Calculations on hydrolytic cleavage of the boron–nitrogen bond of the SiBN model compound B(OH)₂-NHSiH₃ by H₃O⁺ in aqueous acid (3 further explicit waters, etchant at 1 mol/L, associative path) with PBE0-D3(BJ)/SMD//B3LYP-D4 (remark: this method missed its lab check) yield a ΔG(separated reactants → reactant complex) at 25 °C of 26.0 kJ/mol, an activation free energy from the separated reactants to the first transition state (B–O bond formation) at 25 °C of 53.9 kJ/mol, a relative free energy ΔG of the adduct IM1 at 25 °C (separated reactants taken as zero) of 19.3 kJ/mol, a ΔG of the second intermediate vs. separated reactants (adduct, 25 °C) of 28.2 kJ/mol, a free energy of the third transition state (B-N bond breaking) with respect to the isolated reactants at 25 °C of 40.4 kJ/mol and a free energy of the product complex with respect to the isolated reactants at 25 °C of -21.1 kJ/mol. Calculations on Si–H bond cleavage in the silicon cluster model Si(SiH₃)(OH)₂-H by OH⁻ in aqueous solution (3 further explicit waters, etchant at 1 mol/L, associative path) with ωB97M-V/SMD//B3LYP-D4 (remark: this method missed its lab check) yield a ΔG(separated reactants → reactant complex) at 25 °C of -10.0 kJ/mol, an activation free energy from the separated reactants to the first transition state (Si–O bond formation) at 25 °C of 32.3 kJ/mol, a relative free energy ΔG of the adduct IM1 at 25 °C (separated reactants taken as zero) of 9.7 kJ/mol, a Gibbs free energy of TS2 (Si–H bond cleavage) relative to the separated reactants at 25 °C of 29.4 kJ/mol, a free energy of intermediate 2, with the bond cleaved and a new group on the centre, relative to the isolated reactants at 25 °C of 4.0 kJ/mol and a ΔG(TS3, H transfer) vs. separated reactants at 25 °C of 8.8 kJ/mol. Calculations on the aqueous reaction of the OH⁻ anion with Zn(OH)(H₂O)₂-OGa(OH)₂(H₂O) (a model cluster for oxides of In, Ga, Zn or Sn, including IGZO and ITO) that breaks the Zn-O bond (3 further explicit waters, etchant at 1 mol/L, hydrolysis) with ωB97M-V/SMD//B3LYP-D4 (remark: this method missed its lab check; includes the metal's uptake of water; the metal may hold too few waters; forms with a further bridge, which can be much lower, were left out) yield a ΔG(separated reactants → reactant complex) at 25 °C of -30.4 kJ/mol, a G(TS) − ΣG(isolated reactants) for Zn–O bond cleavage at 25 °C of -2.7 kJ/mol and a free energy of the product complex with respect to the isolated reactants at 25 °C of -19.9 kJ/mol. Calculations on aqueous-phase Ge-O bond scission by H₃PO₄ in the SiGe oxide model cluster Ge(OH)₃-OSi(OH)₃ (3 further explicit waters, etchant at 1 mol/L, associative path) with LC-ωPBE-D3(BJ)/SMD//B3LYP-D4 (remark: this method missed its lab check) yield a ΔG(separated reactants → reactant complex) at 25 °C of -0.1 kJ/mol, an activation free energy from the separated reactants to the first transition state (Ge–O bond formation) at 25 °C of 36.3 kJ/mol, a relative free energy ΔG of the adduct IM1 at 25 °C (separated reactants taken as zero) of 18.6 kJ/mol, a ΔG‡(TS2, H transfer) measured from the separated reactants at 25 °C of 40.1 kJ/mol, a ΔG of the second intermediate vs. separated reactants (adduct, 25 °C) of 38.9 kJ/mol and a free energy of the third transition state (Ge-O bond breaking) with respect to the isolated reactants at 25 °C of 41.8 kJ/mol. With ωB97M-V/C-PCM//B3LYP-D4, we obtain for the aqueous cleavage of the Si-O bond of SiF3-OSO2OH (a cluster model of SiO2 in sulfuric acid) by water (helped by H3PO4) (3 further explicit waters, etchant at 1 mol/L, associative path) (remark: this method missed its lab check) a ΔG(separated reactants → reactant complex) at 25 °C of -32.6 kJ/mol, an activation free energy from the separated reactants to the first transition state (Si–O bond formation) at 25 °C of -14.5 kJ/mol, a relative free energy ΔG of the adduct IM1 at 25 °C (separated reactants taken as zero) of -36.9 kJ/mol, a free energy of the second transition state (formation of the Si–O bond) relative to the isolated reactants at 25 °C of -12.3 kJ/mol, a ΔG of the second intermediate vs. separated reactants (adduct, 25 °C) of -50.5 kJ/mol and a free energy of adduct intermediate IM3 with respect to the isolated reactants at 25 °C of -34.3 kJ/mol. Calculations on the silicon nitride wet-etch step in which aqueous H₃O⁺ breaks the Si-N bond of the model cluster Si(NHSiH₃)F₂-NHSiH₃ by acid hydrolysis (3 further explicit waters, etchant at 1 mol/L, associative path) with r²SCAN-D4/SMD//B3LYP-D4 (remark: this method missed its lab check) yield a ΔG(separated reactants → reactant complex) at 25 °C of 34.5 kJ/mol, an activation free energy from the separated reactants to the first transition state (Si–O bond formation) at 25 °C of 58.1 kJ/mol, a relative free energy ΔG of the adduct IM1 at 25 °C (separated reactants taken as zero) of 18.7 kJ/mol, a ΔG of the second intermediate vs. separated reactants (adduct, 25 °C) of 20.1 kJ/mol, a free energy of the third transition state (Si-N bond breaking) with respect to the isolated reactants at 25 °C of 25.7 kJ/mol and a free energy of the product complex with respect to the isolated reactants at 25 °C of -44.0 kJ/mol. Calculations on OH⁻ attack on a Si(GeH₃)₂F-GeH₃ cluster representing SiGe with Si–Ge bond rupture in aqueous medium (3 further explicit waters, etchant at 1 mol/L, associative path) with ωB97M-V/SMD//B3LYP-D4 (remark: this method missed its lab check) yield a ΔG(separated reactants → reactant complex) at 25 °C of 27.7 kJ/mol, a relative Gibbs free energy of TS1 (Si-O bond forming and 2 H transfers, 25 °C, separated reactants set to zero) of 32.7 kJ/mol, a relative free energy ΔG of the adduct IM1 at 25 °C (separated reactants taken as zero) of -23.0 kJ/mol, a free energy of intermediate 2, with the bond cleaved and a new group on the centre, relative to the isolated reactants at 25 °C of -22.5 kJ/mol, a ΔG(TS3, H transfer) vs. separated reactants at 25 °C of -11.3 kJ/mol and a free energy of the product complex with respect to the isolated reactants at 25 °C of -95.7 kJ/mol. With r²SCAN-D4/SMD//B3LYP-D4, we obtain for Ge-Cl bond breaking in Ge(OH)₃-Cl (etch species: OH⁻, solvent: water) (3 further explicit waters, etchant at 1 mol/L, associative path) (remark: this method missed its lab check) a ΔG(separated reactants → reactant complex) at 25 °C of -30.6 kJ/mol, a relative free energy ΔG of the adduct IM1 at 25 °C (separated reactants taken as zero) of -3.4 kJ/mol, a ΔG of the second intermediate vs. separated reactants (adduct, 25 °C) of -1.1 kJ/mol and a free energy of the product complex with respect to the isolated reactants at 25 °C of -80.8 kJ/mol. Calculations on the aqueous cleavage of the Si-O bond of Si(CH=CH2)(OH)2-OSiH3 (a cluster model of a low-k film or a silane's monolayer) by water (helped by H3PO4) (3 further explicit waters, etchant at 1 mol/L, associative path) with PBE0-D3(BJ)/SMD//B3LYP-D4 (remark: this method missed its lab check) yield a ΔG(separated reactants → reactant complex) at 25 °C of 5.3 kJ/mol, an activation free energy from the separated reactants to the first transition state (Si–O bond formation) at 25 °C of 69.1 kJ/mol, a relative free energy ΔG of the adduct IM1 at 25 °C (separated reactants taken as zero) of 64.3 kJ/mol, a ΔG of the second intermediate vs. separated reactants (adduct, 25 °C) of 78.8 kJ/mol, a ΔG(isolated reactants → TS3) at 25 °C with Si-O bond breaking and H transfer in TS3 of 81.3 kJ/mol and a free energy of the product complex with respect to the isolated reactants at 25 °C of 32.5 kJ/mol. With ωB97M-V/SMD//B3LYP-D4, we obtain for the aqueous cleavage of the Si-O bond of SiF3-OSiH3 (a cluster model of SiO2) by water (helped by H2PO4⁻) (3 further explicit waters, etchant at 1 mol/L, associative path) (remark: this method missed its lab check) a ΔG(separated reactants → reactant complex) at 25 °C of 20.6 kJ/mol, an activation free energy from the separated reactants to the first transition state (Si–O bond formation) at 25 °C of 30.1 kJ/mol, a relative free energy ΔG of the adduct IM1 at 25 °C (separated reactants taken as zero) of 3.7 kJ/mol, a ΔG of the second intermediate vs. separated reactants (adduct, 25 °C) of -15.1 kJ/mol, a free energy of adduct intermediate IM3 with respect to the isolated reactants at 25 °C of 14.5 kJ/mol and a ΔG(isolated reactants → Si–O cleavage TS4) at 25 °C of 32.8 kJ/mol. Calculations on the Si–F bond-breaking reaction in the aqueous acid hydrolysis of Si(OH)F₂-F by H₃O⁺ (3 further explicit waters, etchant at 1 mol/L, associative path) with r²SCAN-D4/SMD//B3LYP-D4 (remark: this method missed its lab check; probably too high, as the hydronium must stay beside the bond) yield a ΔG(separated reactants → reactant complex) at 25 °C of 26.5 kJ/mol, an activation free energy from the separated reactants to the first transition state (Si–O bond formation) at 25 °C of 45.7 kJ/mol, a relative free energy ΔG of the adduct IM1 at 25 °C (separated reactants taken as zero) of 42.6 kJ/mol, a ΔG‡(TS2, H transfer) measured from the separated reactants at 25 °C of 52.0 kJ/mol, a ΔG of the second intermediate vs. separated reactants (adduct, 25 °C) of 36.3 kJ/mol and a ΔG(isolated reactants → TS3) at 25 °C with Si-F bond breaking and H transfer in TS3 of 69.4 kJ/mol. Calculations on hydrolytic cleavage of the gallium–nitrogen bond of the GaN model compound Ga(OH)₂(H₂O)-NHGa(OH)₂(H₂O) by H₃O⁺ in aqueous acid (3 further explicit waters, etchant at 1 mol/L, hydrolysis) with ωB97M-V/SMD//B3LYP-D4 (remark: this method missed its lab check; includes the metal's uptake of water; the metal may hold too few waters; forms with a further bridge, which can be much lower, were left out) yield a ΔG(separated reactants → reactant complex) at 25 °C of -25.3 kJ/mol, a G(TS) − ΣG(isolated reactants) for Ga–N bond cleavage at 25 °C of 39.5 kJ/mol and a free energy of the product complex with respect to the isolated reactants at 25 °C of -44.0 kJ/mol.